Simulation summary

Within DFT-r2SCAN, Mg5S3Se2 [Immm] (remark: doubtful) is found to have a mean electron effective mass of 0.33 electron masses.
Within DFT-r2SCAN, a Ga3Al2P4Sb(11-20) slab [R3m] (d_slab = 3.9 Å) is found to have an ionization potential of 5.8 eV.
Within DFT-r2SCAN, the (110) facet of Co-Pt-Ni compound CoPtNi2 [P4mm] (d_slab = 7.4 Å) is found to have a work function of 5.0 eV.
the Pt-Co-Ni-Cu compound Pt2CoNi3Cu6 [Cm] was studied in EAM (force field), where its transverse speed of sound in a polycrystal equals 2.215 km/s and its elastic Debye temperature equals 326.9 K.
A neutral Mo vacancy (site 1 of 2) in Mo2Ru3Co3 [P-6m2] (24-atom cell) was studied in HSEsol, where its density of states within about 0.4 eV of the Fermi level equals 0.511 states/eV per atom, its spin polarisation near the Fermi level equals -7.56 %, its net spin moment of the cell equals 16.03 μB and its largest spin moment on one atom equals 2.131 μB.
A neutral V_Se center in Ta3WS6Se2 [Imm2] (simulation box of 24 atoms) was studied in DFT (LDA), where its density of states within about 0.4 eV of the Fermi level equals 0.358 states/eV per atom.
A Ga_Sn center (site 1 of 4) in Mg3Sn5O8 (magnesium tin oxide) [P4mm] (1 in every 10 substituted) was studied in r2SCAN+rVV10, where its lattice constant a equals 5.439 Å, its lattice constant c equals 8.876 Å, its mean distance from the doped site to its 4 nearest neighbours equals 2.043 Å and its change in volume per atom equals -0.949 %.
Within MS-B86bl, a freestanding sheet of Hf2SnS5Se is found to have an ionization potential of 6.3 eV.
Within DFT-r2SCAN, a Ge_Al center (site 2 of 2) in D022 NbAl3 (1 in every 27 substituted) is found to have a substitution energy of 0.7 eV.
Within DFT-r2SCAN, MgGaAlSe2TeS [P1] is found to have a transverse speed of sound in a polycrystal of 2.287 km/s and an elastic Debye temperature of 254.2 K.
Within r2SCAN+SOC, La8Sb2Se5S [Cm] (far configuration) is found to have a density of states within about 0.4 eV of the Fermi level of 0.565 states/eV per atom.
a MgCu2SiSe4(100) slab [I-42m] (d_slab = 8.5 Å) was studied in DFT-r2SCAN (remark: doubtful: the cells may differ in a second way, such as a distortion that only some of them made, so their differences needn't come from the stated change), where its surface energy equals 0.9 J/m².